Calculated properties

According to r²SCAN, orthorhombic Mn₅As (manganese arsenide) (Cmmm) (remark: metallic, and in good metals electrons carry most of the heat) has a K/G of 1.50, a longitudinal wave velocity of 4.62 km/s, a sound velocity vT (shear mode) of 2.74 km/s, a mean sound velocity vm of 3.04 km/s, a Debye temperature TD of 372 K and a minimum lattice thermal conductivity of 0.95 W m⁻¹ K⁻¹. According to r²SCAN, rhombohedral strontium hafnium oxide (R3̄) has a K/G of 2.36, a longitudinal wave velocity of 5.33 km/s, a sound velocity vT (shear mode) of 2.78 km/s, a mean sound velocity vm of 3.11 km/s, a Debye temperature TD of 377 K and a minimum lattice thermal conductivity of 1.0 W m⁻¹ K⁻¹. In experiments on SrHfO3 (orthorhombic perovskite, Pnma), the longitudinal speed of sound is 6118 m/s (ceramic, 298 K, 91% dense, ultrasonic pulse-echo), the transverse speed of sound is 3531 m/s (ceramic, 298 K, 91% dense, ultrasonic pulse-echo) and the Debye temperature is 490 K (ceramic, from elastic constants, 91% dense, ultrasonic pulse-echo). At the r²SCAN level, tetragonal intermetallic V₄GaSn (P4/mmm) (remark: metallic, and in good metals electrons carry most of the heat) shows a K/G of 1.33, a longitudinal wave velocity of 5.76 km/s, a sound velocity vT (shear mode) of 3.53 km/s, a mean sound velocity vm of 3.90 km/s, a Debye temperature TD of 469 K and a minimum lattice thermal conductivity of 1.2 W m⁻¹ K⁻¹. According to r²SCAN, RhZnSn (P4/nmm) (remark: metallic, and in good metals electrons carry most of the heat) has a K/G of 3.67, a longitudinal wave velocity of 4.42 km/s, a sound velocity vT (shear mode) of 1.98 km/s, a mean sound velocity vm of 2.23 km/s, a Debye temperature TD of 259 K and a minimum lattice thermal conductivity of 0.71 W m⁻¹ K⁻¹. According to r²SCAN, orthorhombic ZrTi₂As (zirconium titanium arsenide) (Cmcm) (remark: metallic, and in good metals electrons carry most of the heat) has a K/G of 1.77, a longitudinal wave velocity of 6.28 km/s, a sound velocity vT (shear mode) of 3.56 km/s, a mean sound velocity vm of 3.96 km/s, a Debye temperature TD of 452 K and a minimum lattice thermal conductivity of 1.1 W m⁻¹ K⁻¹. According to r2SCAN+rVV10, rhombohedral BaSrSeS (R3m) has a K/G of 1.64, a longitudinal wave velocity of 4.36 km/s, a sound velocity vT (shear mode) of 2.53 km/s, a mean sound velocity vm of 2.81 km/s, a Debye temperature TD of 265 K and a minimum lattice thermal conductivity of 0.53 W m⁻¹ K⁻¹. At the r²SCAN level, orthorhombic HfNbO₄ (hafnium niobium oxide) (Cmmm) shows a K/G of 2.57, a longitudinal wave velocity of 6.79 km/s, a sound velocity vT (shear mode) of 3.44 km/s, a mean sound velocity vm of 3.85 km/s, a Debye temperature TD of 497 K and a minimum lattice thermal conductivity of 1.4 W m⁻¹ K⁻¹. According to r2SCAN+U, triclinic YBi₂MnO₆ (yttrium bismuth manganese oxide) (P1) has a K/G of 1.78, a longitudinal wave velocity of 4.04 km/s, a sound velocity vT (shear mode) of 2.29 km/s, a mean sound velocity vm of 2.55 km/s, a Debye temperature TD of 311 K and a minimum lattice thermal conductivity of 0.81 W m⁻¹ K⁻¹. According to r²SCAN, cubic intermetallic SmCu₄Ag (F4̄3m) (remark: metallic, and in good metals electrons carry most of the heat) has a K/G of 2.95, a longitudinal wave velocity of 4.24 km/s, a sound velocity vT (shear mode) of 2.05 km/s, a mean sound velocity vm of 2.30 km/s, a Debye temperature TD of 277 K and a minimum lattice thermal conductivity of 0.76 W m⁻¹ K⁻¹. At the r²SCAN level, tetragonal La₂RuPN (P4/nmm) (remark: metallic, and in good metals electrons carry most of the heat) shows a K/G of 1.92, a longitudinal wave velocity of 4.90 km/s, a sound velocity vT (shear mode) of 2.72 km/s, a mean sound velocity vm of 3.03 km/s, a Debye temperature TD of 332 K and a minimum lattice thermal conductivity of 0.78 W m⁻¹ K⁻¹. According to r²SCAN, tetragonal intermetallic Y₂PtIn (P4/mmm) (remark: metallic, and in good metals electrons carry most of the heat) has a K/G of 2.55, a longitudinal wave velocity of 3.79 km/s, a sound velocity vT (shear mode) of 1.92 km/s, a mean sound velocity vm of 2.16 km/s, a Debye temperature TD of 222 K and a minimum lattice thermal conductivity of 0.51 W m⁻¹ K⁻¹. At the r²SCAN level, MnNi6Ga (P4/mmm) (remark: metallic, and in good metals electrons carry most of the heat) shows a K/G of 2.10, a longitudinal wave velocity of 5.96 km/s, a sound velocity vT (shear mode) of 3.22 km/s, a mean sound velocity vm of 3.59 km/s, a Debye temperature TD of 479 K and a minimum lattice thermal conductivity of 1.4 W m⁻¹ K⁻¹. At the r²SCAN level, tetragonal intermetallic Rh₅Ir₄ (I4/mmm) (remark: metallic, and in good metals electrons carry most of the heat) shows a K/G of 1.65, a longitudinal wave velocity of 5.87 km/s, a sound velocity vT (shear mode) of 3.40 km/s, a mean sound velocity vm of 3.77 km/s, a Debye temperature TD of 466 K and a minimum lattice thermal conductivity of 1.2 W m⁻¹ K⁻¹. At the r2SCAN+rVV10 level, tetragonal CaSnP (calcium tin phosphide) (P4/nmm) (remark: metallic, and in good metals electrons carry most of the heat) shows a K/G of 1.68, a longitudinal wave velocity of 4.81 km/s, a sound velocity vT (shear mode) of 2.77 km/s, a mean sound velocity vm of 3.08 km/s, a Debye temperature TD of 312 K and a minimum lattice thermal conductivity of 0.67 W m⁻¹ K⁻¹. At the r2SCAN+U level, BaMn2(P2O7)2 (P-1) shows a K/G of 1.46, a longitudinal wave velocity of 5.77 km/s, a sound velocity vT (shear mode) of 3.45 km/s, a mean sound velocity vm of 3.82 km/s, a Debye temperature TD of 478 K and a minimum lattice thermal conductivity of 1.2 W m⁻¹ K⁻¹. According to r²SCAN, tetragonal intermetallic NiPt₃Cu₂ (P4/mmm) (remark: metallic, and in good metals electrons carry most of the heat) has a K/G of 2.90, a longitudinal wave velocity of 4.47 km/s, a sound velocity vT (shear mode) of 2.17 km/s, a mean sound velocity vm of 2.44 km/s, a Debye temperature TD of 306 K and a minimum lattice thermal conductivity of 0.87 W m⁻¹ K⁻¹.